Simulation summary

With HSE, we obtain for Cu8SnGe in P422 (+0.5% uniaxial strain along [110]) a computed bandgap energy of 0.00 eV.

Calculations on monoclinic Mg3Cd3Se2Te4 in Cm with GGA-PBEsol yield a unit cell dimension a of 16.54 angstrom, a length of lattice vector b of 4.484 angstrom, a c-axis length of 10.63 angstrom, a mass per unit volume of 4.719 g/cm³, an average nearest-neighbor distance ⟨d_NN⟩ of 2.678 angstrom and a lattice angle β of the conventional cell of 105.6 °.

Calculations on InSeCl in Pmmn (on the lattice of ScSeCl) with HSE06+D3 yield an energy at which optical absorption first reaches 10 per micrometre of 3.552 eV, a reflectivity R(λ = 589 nm) of 18.18 %, a RI at 589 nm of 2.486, an extinction coefficient at 589 nm of 0.032, a RI at 193 nm of 2.286 and an extinction coefficient at 193 nm of 1.319.

Calculations on TiIr in Pmma with GGA-PBEsol yield a formation energy from the elements of -0.84 eV per atom.